Simulation summary

La₅YO₉ (space group R3); DFT (LDA) (remark: doubtful); hole conductivity effective mass (directional harmonic mean) 2.188 m_e